Calculated properties

A Cu dopant on a Hf site in HZO (Pc, no. 7) (polar orthorhombic phase, Hf and Zr in alternate (001) planes, charge -2, spin 1/2, about C1 symmetry, nucleus: O with 2 Zr at 1.95 to 2.05 Å and 1 Cu at 2.21 Å, 2.21 Å from the atom with the most spin) was studied in r²SCAN on HSE06 geometries (remark: in a test radical the isotropic part was over 25% off the all-electron value), where its ¹⁷O hyperfine coupling (Axx + Ayy + Azz)/3 equals 2.88 MHz and its oxygen-17 anisotropic hyperfine constant b, defined by A∥ = a + 2b equals -0.58 MHz.